DFT results

We ran PBEsol+D3 on CuAu-ordered AlGaAs2 [P-4m2] (remark: without LO-TO splitting) and found that its maximum zone-center phonon frequency (no LO-TO splitting) is 373 cm⁻¹.
We ran DFT (LDA) on PbGe3 [P3m1] (remark: doubtful: differences from other cells or methods may come from unequal k-meshes, smearings or other settings; without LO-TO splitting) and found that its maximum zone-center phonon frequency (no LO-TO splitting) is 262 cm⁻¹.
We ran PET-OMAD-S (machine-learned potential) on Al2NP [R3m] (+0.5% uniaxial strain along [1-100]) (remark: without LO-TO splitting) and found that its maximum zone-center phonon frequency (no LO-TO splitting) is 645 cm⁻¹.
When B5P2As2Sb [I-4m2] is calculated with DFT-PBEsol (remark: without LO-TO splitting), the maximum zone-center phonon frequency (no LO-TO splitting) is 746 cm⁻¹.
We ran MACE-MPA-0 (machine-learned potential) on Pb2ZrSnO6 [P4mm] (remark: without LO-TO splitting) and found that its maximum zone-center phonon frequency (no LO-TO splitting) is 695 cm⁻¹.
We ran DFT-PBEsol on BeSO4 [I-4] (remark: without LO-TO splitting) and found that its maximum zone-center phonon frequency (no LO-TO splitting) is 1093 cm⁻¹.
When Zr5TaC4 [P3m1] is calculated with PET-OMat-S (machine-learned potential) (remark: without LO-TO splitting), the maximum zone-center phonon frequency (no LO-TO splitting) is 587 cm⁻¹.
When In3P2As [Imm2] is calculated with PET-OMat-S (machine-learned potential) (remark: without LO-TO splitting), the maximum zone-center phonon frequency (no LO-TO splitting) is 309 cm⁻¹.
When a freestanding sheet of TaS2 (+3% biaxial strain in its plane) is calculated with DFT (LDA) (remark: without LO-TO splitting), the maximum zone-center phonon frequency (no LO-TO splitting) is 362 cm⁻¹.
When HgCdSeTe [P3m1] (on the lattice of HgZnSeTe) is calculated with DFT-PBEsol (remark: without LO-TO splitting), the maximum zone-center phonon frequency (no LO-TO splitting) is 195 cm⁻¹.
When ordered Ba0.5Sr0.5ZrO3 [Fm-3m] is calculated with DFT (r2SCAN) (remark: without LO-TO splitting), the maximum zone-center phonon frequency (no LO-TO splitting) is 828 cm⁻¹.
When Ru2B3 [P63/mmc] is calculated with DFT-PBEsol (remark: without LO-TO splitting), the maximum zone-center phonon frequency (no LO-TO splitting) is 728 cm⁻¹.